an amorphous Al2O3 gate dielectric on InGaAs2 was studied in r2SCAN with hybrid band edges, after melting in r2SCAN (remark: this method failed its lab check), where its conduction band offset (CBO, barrier for electrons) equals 2.981 eV and its valence band offset (VBO, barrier for holes) equals 3.748 eV. Within r2SCAN with HSE06 band edges, NbAu2/In2AsP(001) (remark: this method failed its lab check) is found to have a Schottky barrier Φ_n of -0.02 eV and a Schottky barrier Φ_p of 0.77 eV. quartz-structured GeO2(0001) with an Ir(001) overlayer was studied in r2SCAN+rVV10 with HSE06 band edges, where its Schottky barrier Φ_n equals 1.07 eV. Within r2SCAN with hybrid band edges, an amorphous Nb0.9Mg0.1O1.43N0.61 gate dielectric on GaN (remark: a learned potential made the glass; this method failed a lab check: barrier for electrons) is found to have a conduction band offset (CBO, barrier for electrons) of 0.121 eV. Within r2SCAN with HSE06 band edges, Ag3In/Si(100) (remark: this method failed its lab check) is found to have a Schottky barrier Φ_n of 0.71 eV and a Schottky barrier Φ_p of 0.41 eV. Within r2SCAN with HSE06 band edges, ScGa2/CdS(000-1) (remark: this method failed its lab check) is found to have a Schottky barrier Φ_n of 0.37 eV and a Schottky barrier Φ_p of 1.80 eV. Within r2SCAN with HSE06 band edges, LaZn5/Si(111) (remark: this method failed its lab check) is found to have a Schottky barrier Φ_n of 0.41 eV and a Schottky barrier Φ_p of 0.71 eV. Pm-3m FeRh(100) on Fdd2 Ba3P4(100) was studied in r2SCAN+rVV10 with HSE06 band edges (remark: this method failed a lab check: a barrier's change between two metals on one substrate), where its Schottky barrier Φ_n equals 0.53 eV and its Schottky barrier Φ_p equals 0.54 eV. Within r2SCAN with hybrid band edges, an amorphous Al0.9Hf0.1O1.55 gate dielectric on monolayer MoTe2 (remark: a learned potential made the glass; this method failed its lab check) is found to have a conduction band offset (CBO, barrier for electrons) of 1.473 eV and a valence band offset (VBO, barrier for holes) of 4.26 eV. an amorphous Hf0.9In0.1O1.95 gate dielectric on Si was studied in r2SCAN with hybrid band edges (remark: a learned potential made the glass; this method failed its lab check), where its conduction band offset (CBO, barrier for electrons) equals 1.417 eV and its valence band offset (VBO, barrier for holes) equals 3.167 eV. Sr/AlAs(110) was studied in r2SCAN with HSE06 band edges (remark: this method failed a lab check: a barrier's change between two contacts on one III–V crystal; this method failed a lab check: a barrier's change between two nitrides or other such compounds on Si or Ge), where its Schottky barrier Φ_n equals 0.68 eV and its Schottky barrier Φ_p equals 1.31 eV. VPd3/diamond(100) was studied in r2SCAN with HSE06 band edges (remark: this method failed its lab check), where its Schottky barrier Φ_n equals 4.04 eV and its Schottky barrier Φ_p equals 1.26 eV.